Simulation summary

Within DFT (r2SCAN), AgPtCa2 (100) (space group P21/m, monoclinic) is found to have a work function Φ of 2.58 eV.
Within an index that was given by hand, Ta3FeRu2 (space group Cmmm) (gap: HSE06, wavelength: 248, period: 100, width: 30, height: 150) (remark: with an index that was given by hand) is found to have a wire-grid polarizer extinction ratio at 248 nm of 32.5 dB, an optical transmission through the wire-grid polarizer (WGP) at 248 nm of 49 %, a n_film(248 nm) of 2.27 and a film extinction coefficient at 248 nm of 2.86.
Sc2TeS2 (space group Fddd, orthorhombic) was studied in DFT (r2SCAN), where its shear modulus equals 33 GPa and its Young's modulus E equals 83 GPa.
chalcopyrite cadmium silicon arsenide (space group I-42d, tetragonal) was studied in HSEsol, where its E_form equals -0.19 eV atom⁻¹. In experiments on it, the formation enthalpy is -0.193 eV/atom.